monoclinic ZrO2, In interstitial migration, path: the lowest for long-range travel within one plane, charge +1 by GGA-PBEsol (remark: a rival form or path lies close; not checked against measurements) => lowest principal value of the migration dipole tensor, P_saddle − ⟨P_ground⟩ with the ground state averaged over its orientations (positive when it dilates the lattice) -9.7 eV, ΔP_2 (ΔP_1 ≤ ΔP_2 ≤ ΔP_3), principal values of the saddle-point elastic dipole minus the orientation-averaged ground-state dipole, positive = expansive 13.8 eV, largest principal value of the saddle-point elastic dipole tensor relative to the orientationally averaged ground-state dipole tensor (positive for lattice expansion) 16.0 eV
the gas-phase reaction MnCl → Mn + Cl by PBE0-D3(BJ) => Mn-Cl bond length to the leaving ligand in the reactant 2.233 angstrom, total Wiberg-Mayer bond order to the leaving ligand 0.53, relaxed force constant of the cleaved bond, before cleavage 183 N/m, Bader charge of the leaving ligand in the reactant -0.71 e, vertical electronic dissociation energy (unrelaxed fragments) 370 kJ mol⁻¹
α-cristobalite SiO2(101) with 4.9 single silanols per nm², O atom (in C3H7O2Si; bonded to C and Si) of the adsorbed product of the step O-SiMe2(NMe2)* + HCOOH → O-SiMe2(O2CH)* + HNMe2 (earlier: SiMe2(NMe2)2 binds at O-H and loses NMe2 as HNMe2), coverage 0.61 per nm² by r2SCAN ΔSCF on r2SCAN+rVV10 geometries (remark: not checked against measurements; the product may have lower forms) => O 1s XPS chemical shift referenced to the O atom bonded to C in the free HCOOH molecule 0.69 eV, initial-state component of the O 1s binding energy shift with respect to O bound to C in gaseous HCOOH 1.91 eV, O 1s core-level shift minus its initial-state part, relative to O bonded to C in gas-phase HCOOH -1.22 eV
gas-phase dissociative electron attachment e⁻ + BuPO3H2 → nBu⁻ + PO(OH)2, parent molecule: butylphosphonic acid by ωB97M-V//ωB97X-D3(BJ) (remark: not checked against measurements) => thermochemical threshold E_th(0 K) 3.98 eV
amorphous Al2O3 with 7.2 OH per nm², reaction [C2F3O2]* + MoO2Cl2 → Cl* + [C2F3O2]MoO2Cl* at a full inhibitor layer of CF3COOH (bound by CF3COOH + OH* → C2O2F3* + H2O; 3.6 per nm²), less one molecule per cell,, 1.11 nm² cell by r2SCAN+rVV10 (remark: not checked against measurements; in the adsorbed product the ligand only bridges to the surface; one patch of a glass that a learned potential made; the slab has a lower form) => energy change of reaction from isolated reactants to adsorbed products 0.25 eV
hydroxylated rutile SnO2(110) with terminal OH at 4.7 nm⁻² and bridging OH at 4.7 nm⁻², reaction O-H* + InCl3 → O-InCl2* + HCl (first ligand exchange), surface cell area 1.29 nm² by r2SCAN+rVV10 (remark: this method missed its lab check on barriers; other bonds change too; sensitive to the slab's thickness) => energy barrier measured from the adsorbed state 1.08 eV, E_TS − E(separated reactants) -0.77 eV, E_b,rev referenced to the adsorbed products 0.06 eV, overall reaction barrier, maximum energy rise from any state to a subsequent state, including product desorption 1.30 eV
a single Mo adatom on two layers of pseudomorphic Pt on Ir(111) by transition-state theory on RPBE with r2SCAN+rVV10's prefactor (remark: not checked against measurements; functionals disagree on its spin; the added element's arrangement is assumed; only a scale, as the barrier is under 3 kT) => single-path hopping rate in the most favorable direction at 400 °C 1.9e+11 s⁻¹
slab model of the orthorhombic Pca21 HfO2 (111) surface (free-standing, 5 cation layers), polar c axis, 1 O adsorbed as peroxide per 45 Å² cell on each surface by LDA on r2SCAN+rVV10 geometries (remark: not checked against measurements) => ΔE_bulk of the parent phase relative to the m-phase (P21/c) 48.6 meV per cation, vacuum-level shift on going from the negatively to the positively polarised face -2.29 eV
reaction Pt(CH3)2(Cp)* → Pt(CH3)(Cp)* + CH3* on Si-terminated PtSi(011) (axes b < a < c) by RPBE//rev-vdW-DF2 (remark: this method puts whole depositions too far uphill; the surface itself rearranges) => reaction energy for separately adsorbed reactants and products -1.15 eV
the gas-phase reaction HfCp(NH2)3 → HfCp(NH2)2 + NH2 by a collision-limit estimate on ωB97M(2)//PBE0-D3(BJ) (remark: not checked against measurements) => log10 of the upper limit to the high-pressure-limit rate constant (s⁻¹) at 200 °C -28.5, log10 of the upper limit to the high-pressure-limit rate constant (s⁻¹) at 300 °C -20.3, log10 of the upper limit to the high-pressure-limit rate constant (s⁻¹) at 400 °C -14.6
amorphous In-Ga-Zn oxide (In:Ga:Zn = 2:3:1), In atom (bonded to 5 O; 3.75 Å from the defect) at an O vacancy holding one H (charge -1; as H on metal; the missing O was bonded to 1 In and 2 Ga; nearest metals Ga at 2.0 Å, In at 2.1 Å, Ga at 2.2 Å, Ga at 2.6 Å and Ga at 3.4 Å) by r²SCAN (remark: not checked against measurements; a learned potential made the glass; it may ionize in a larger cell; metals trap two of the electrons, and in HSE06 such forms are almost never as stable as charge +1; without the cell's charged background, about 0.2 eV higher per unit of positive charge; with the core hole its sign may differ) => initial-state contribution to the In 1s binding energy shift from the average over In atoms in the defect-free film 0.14 eV, initial-state chemical shift of the In 1s XPS binding energy from the same atom's defect-free value -0.06 eV
reaction Ru(dmbd)* → Ru(CH3C(CH)C(CH2)CH3)* + H* on Ru/Si-terminated CsCl-type RuSi(110), dmbd: 2,3-dimethylbutadiene by rev-vdW-DF2 (remark: this method missed its lab check) => intrinsic activation energy of the surface step, from the adsorbed reactant 1.06 eV
β-Si3N4(0001) with 6.0 × 10¹⁴ cm⁻² OH and 6.0 × 10¹⁴ cm⁻² NH, reaction O-H* + Mo(NtBu)2(NMe2)2 → O-Mo(NtBu)2(NMe2)* + HNMe2 (Mo(NtBu)2(NMe2)2 = bis(tert-butylimido)bis(dimethylamido)molybdenum), 1.50 nm² surface unit cell by optB88-vdW//r2SCAN+rVV10 (remark: r2SCAN+rVV10 missed its lab check on barriers; a lower path may exist; the saddle may be that of another motion; the slab has a lower form) => reaction barrier from the adsorbed state 0.01 eV, energy of the transition state with respect to the separated reactants -1.29 eV
Al(CH3)2* dissociation into Al(CH3)* and CH3* on the Al/Ir-terminated IrAl(110) surface by optB88-vdW//rev-vdW-DF2 (remark: this method puts whole depositions too far uphill) => reaction energy for separately adsorbed reactants and products -0.41 eV
SrNi3Ge2 in P63/mmc, r2SCAN structure by r²SCAN => ⟨v_F⟩ 6.33 ×10⁵ m/s
the gas-phase ion-pair formation e⁻ + RuCp(allyl)(CO) → RuCp(CO)⁺ + allyl⁻ + e⁻ by r2SCAN-D4//ωB97X-D3(BJ) (remark: not checked against measurements) => thermochemical threshold E_th(0 K) 9.70 eV